First-principles data

bare (111)-oriented iridium surface, C atom (bonded to 3 H and C) of intact adsorbed BuSH, adsorbed at a surface density of 0.98 × 10¹⁴ per cm² by RPBE ΔSCF on r2SCAN+rVV10 geometries (remark: its lab check passed, but had no case like this) → C 1s XPS peak position on a Fermi-referenced binding-energy scale calibrated with one measured line 284.28 eV
a-HfO₂ functionalized with OH at 6.7 groups/nm², C atom (bonded to 3 H and O) of intact adsorbed SiMe3(OMe), adsorbed at a surface density of 0.84 × 10¹⁴ per cm² by r2SCAN ΔSCF on r2SCAN+rVV10 geometries (remark: its lab check passed, but had no case like this; one small patch, and a learned potential made the glass) → C 1s XPS binding energy referred to the vacuum level of the surface before adsorption and calibrated to a single measured peak 291.17 eV
clean (010) face of orthorhombic NiSi (Pnma, shortest axis b), C atom (bonded to 3 H and Al) of intact adsorbed AlMe3, adsorbed at a surface density of 0.89 × 10¹⁴ per cm² by r2SCAN ΔSCF on r2SCAN+rVV10 geometries (remark: its lab check passed, but had no case like this; the thin slab distorts; the surface is metastable, as it has a lower form; at best metastable, as a reacted form is lower) → C 1s XPS peak position on a Fermi-referenced binding-energy scale calibrated with one measured line 283.39 eV
a-Al₂O₃ functionalized with OH at 7.2 groups/nm², C atom (in C3H9Si; bonded to 3 H and Si; one of 3 alike) of reacted SiMe3Cl (split into C3H9Si (on O) and Cl (with no bond to the surface)), adsorbed at a surface density of 0.90 × 10¹⁴ per cm² by PBEsol ΔSCF on r2SCAN+rVV10 geometries (remark: its lab check passed, but had no case like this; one small patch, and a learned potential made the glass; the surface is metastable, as it has a lower form; other products may be lower) → C 1s XPS binding energy referred to the vacuum level of the surface before adsorption and calibrated to a single measured peak 289.17 eV
H-terminated Si(100)-(2×1) (one H per dimer atom), C atom (in C6H18N3Sn; bonded to 3 H and N; one of 6 alike) of the adsorbed product of the step Si-H* + Sn(NMe2)4 → Si-Sn(NMe2)3* + HNMe2, adsorbed at a surface density of 0.85 × 10¹⁴ per cm² by HSE06 ΔSCF on r2SCAN+rVV10 geometries (remark: its lab check passed, but had no case like this; the product may have lower forms) → C 1s XPS binding energy referred to the vacuum level of the surface before adsorption and calibrated to a single measured peak 289.84 eV
clean RuAl(110) surface, C atom (bonded to 3 C and Ru) of intact adsorbed Ru(EtCp)2, adsorbed at a surface density of 1.00 × 10¹⁴ per cm² by r2SCAN ΔSCF on r2SCAN+rVV10 geometries (remark: its lab check passed, but had no case like this; partly dissociated, with a bond stretched by over 18%; at best metastable, as a reacted form is lower) → C 1s XPS peak position on a Fermi-referenced binding-energy scale calibrated with one measured line 284.65 eV
bare (0001)-oriented ruthenium surface, C atom (in CO; bonded to O, and to 3 Ru of the surface; one of 2 alike) of reacted Cr(CO)6 (split into C4CrO4 (on Ru) and 2 × CO (on Ru)), adsorbed at a surface density of 0.99 × 10¹⁴ per cm² by r2SCAN ΔSCF on r2SCAN+rVV10 geometries (remark: its lab check passed, but had no case like this; other products may be lower) → C 1s XPS peak position on a Fermi-referenced binding-energy scale calibrated with one measured line 285.01 eV
clean NiAl(110) surface, C atom (bonded to 3 H and N; one of 3 alike) of intact adsorbed AlH3(NMe3), adsorbed at a surface density of 1.08 × 10¹⁴ per cm² by PBEsol ΔSCF on r2SCAN+rVV10 geometries (remark: its lab check passed, but had no case like this; the hole is probably overscreened in this small cell; a charge-transfer final state, so the main line may lie higher) → C 1s XPS peak position on a Fermi-referenced binding-energy scale calibrated with one measured line 287.08 eV
dried amorphous SiO2, with strained, exposed Si and 1.4 free OH per nm², C atom (in C4H12NSi; bonded to 2 H, N and C; one of 2 alike) of reacted SiH2(NEt2)2 (split into C4H12NSi (on O) and C4H10N (on Si)), coverage 0.69 per nm² by PBEsol ΔSCF on r2SCAN+rVV10 geometries (remark: its lab check passed, but had no case like this; one small patch, and a learned potential made the glass; the surface is metastable, as it has a lower form; other products may be lower) → C 1s XPS binding energy referred to the vacuum level of the surface before adsorption and calibrated to a single measured peak 291.38 eV
bare Mo(110), C atom (in C4H12N2Sn; bonded to 3 H and N; one of 4 alike) of reacted Sn(NMe2)4 (split into C4H12N2Sn (on Mo) and 2 × C2H6N (on Mo)), coverage 0.89 per nm² by RPBE ΔSCF on r2SCAN+rVV10 geometries (remark: its lab check passed, but had no case like this; other products may be lower; the hole is probably overscreened in this small cell; a charge-transfer final state, so the main line may lie higher) → C 1s XPS peak position on a Fermi-referenced binding-energy scale calibrated with one measured line 286.12 eV
bare W(110), C atom (in C8H13Pt; bonded to H, 2 C and Pt) of reacted Pt(MeCp)Me3 (split into C8H13Pt (on W) and CH3 (on W)), coverage 0.88 per nm² by RPBE ΔSCF on r2SCAN+rVV10 geometries (remark: its lab check passed, but had no case like this; other products may be lower) → C 1s XPS peak position on a Fermi-referenced binding-energy scale calibrated with one measured line 284.37 eV
a-InGaZnO₄ functionalized with OH at 6.9 groups/nm², C atom (bonded to 3 H and C; one of 4 alike) of intact adsorbed Si(OEt)4, adsorbed at a surface density of 0.86 × 10¹⁴ per cm² by HSE06 ΔSCF on r2SCAN+rVV10 geometries (remark: its lab check passed, but had no case like this; one small patch, and a learned potential made the glass; the surface is metastable, as it has a lower form; partly dissociated, with a bond stretched by over 18%; a bond of the surface opens) → C 1s XPS binding energy referred to the vacuum level of the surface before adsorption and calibrated to a single measured peak 289.49 eV
surface-hydroxylated m-ZrO₂(1̄11) (4.5 OH_br/nm²), C atom (in C2H3O2; bonded to 2 O and C) of reacted acetic acid (split into C2H3O2 (on Zr) and H (on O)), adsorbed at a surface density of 0.75 × 10¹⁴ per cm² by PBEsol ΔSCF on r2SCAN+rVV10 geometries (remark: its lab check passed, but had no case like this; other products may be lower; less sure, as electrons probably drifted into a level that the hole pulls down) → C 1s XPS binding energy referred to the vacuum level of the surface before adsorption and calibrated to a single measured peak 293.33 eV
clean, dimerized Si₀.₅Ge₀.₅(100) with p(2x2) dimer buckling, C atom (bonded to H and 2 C; one of 3 alike) of intact adsorbed pyridine, adsorbed at a surface density of 0.82 × 10¹⁴ per cm² by r2SCAN ΔSCF on r2SCAN+rVV10 geometries (remark: one random arrangement of the alloy; less sure, as electrons probably drifted into a level that the hole pulls down) → C 1s XPS binding energy referred to the vacuum level of the surface before adsorption and calibrated to a single measured peak 290.44 eV
O-terminated TiN(111) (1 ML of O on the sites of the next N layer, with H on one third of the O atoms), C atom (in C4H12N, which has no bond to the surface; bonded to 3 H and C) of reacted BuNH2 (turned into C4H12N (with H from the slab, with no bond to the surface)), adsorbed at a surface density of 1.08 × 10¹⁴ per cm² by r2SCAN ΔSCF on r2SCAN+rVV10 geometries (remark: its lab check passed, but had no case like this; an idealized termination; other products may be lower; the hole is probably overscreened in this small cell; a charge-transfer final state, so the main line may lie higher) → C 1s XPS peak position on a Fermi-referenced binding-energy scale calibrated with one measured line 286.32 eV
unpassivated germanium (100) in the p(2×2) tilted-dimer structure, C atom (bonded to O and 2 C, and to Ge of the surface) of intact adsorbed acetylacetone (enol), adsorbed at a surface density of 0.78 × 10¹⁴ per cm² by r2SCAN ΔSCF on r2SCAN+rVV10 geometries → C 1s XPS binding energy referred to the vacuum level of the surface before adsorption and calibrated to a single measured peak 290.29 eV
bare wurtzite ZnO(10-10), C atom (in C2H6N; bonded to 3 H and N; C-N 1.45 Å) of the adsorbed product of the step Hf(NMe2)4 → Hf(NMe2)3* + NMe2*, coverage 0.75 per nm² by HSE06 ΔSCF on r2SCAN+rVV10 geometries (remark: its lab check passed, but had no case like this; the product may have lower forms) → C 1s XPS binding energy referred to the vacuum level of the surface before adsorption and calibrated to a single measured peak 289.85 eV
bare (0001)-oriented cobalt surface, C atom (in C6H18N3Si; bonded to 3 H and N; one of 6 alike) of reacted SiH(NMe2)3 (split into C6H18N3Si (on Co) and H (on Co)), adsorbed at a surface density of 1.19 × 10¹⁴ per cm² by r2SCAN ΔSCF on r2SCAN+rVV10 geometries (remark: its lab check passed, but had no case like this; other products may be lower; the hole is probably overscreened in this small cell; a charge-transfer final state, so the main line may lie higher) → C 1s XPS peak position on a Fermi-referenced binding-energy scale calibrated with one measured line 286.34 eV